Simulation summary

Calculations on monoclinic SrSnO₃ (strontium stannate) (P2₁/m) with r2SCAN yield a hole mass (along b) of 1.8 m_e, a hole mass (at 7° from a) of 3.4 m_e and a hole mass (at 7° from the normal to the ab plane) of 7.1 m_e.

Calculations on tetragonal ordered SrPt₂In₀.₅Al₁.₅ (P4̄m2) with r2SCAN yield a permittivity at 633 nm (ε1) of -13 and a permittivity at 633 nm (ε2) of 14.